DFT results

compound, space group, functional, energy separation ΔE to the next valence band [eV]
Ho2S3, No. 11, DFT-r2SCAN, 0.12
Ag5Au3S4, No. 1, DFT-r2SCAN, 0.15
(C4H6O2N2)(C4H4O4), No. 2, r2SCAN+rVV10, 0.01
SbH4PO4F6, C2/c, r2SCAN+rVV10, 0.00
Ta4Rh5Sb5, No. 82, DFT-r2SCAN, 0.09
K3TaPo4, I-43m, r2SCAN+rVV10, 0.00
C14H14N2O6Sn, No. 15, r2SCAN+rVV10, 0.00
KNaZrS3, C2/c, r2SCAN+rVV10, 0.01
HgAsP, No. 160, r2SCAN+rVV10, 0.98
K6Po2O, No. 164, r2SCAN+rVV10, 0.00
Ca3CdSe4, P4/mmm, r2SCAN+rVV10, 0.48
Ca2SnS4, No. 40, r2SCAN+rVV10, 0.00
Na3HPo, No. 221, DFT-r2SCAN, 1.04
Ba2GaGeP, No. 11, r2SCAN+rVV10, 0.52
C4H9CdCl3N2O, No. 14, r2SCAN+rVV10, 0.00
SrMoO4, C2/m, DFT-r2SCAN, 0.02
RbYTe2, No. 194, r2SCAN+rVV10, 0.00
Rb2CuRhCl6, No. 225, DFT-r2SCAN, 0.00
phase III KNO3, -, DFT-r2SCAN, 1.33
KNbSe2, P63/mmc, DFT-r2SCAN, 0.46
CaGa2O4, Ama2, DFT-r2SCAN, 0.32
C9H12N2O3S, No. 2, r2SCAN+rVV10, 0.06
AcPdBr, No. 164, r2SCAN+rVV10, 1.34
CsNH2SO3, No. 62, DFT-r2SCAN, 0.00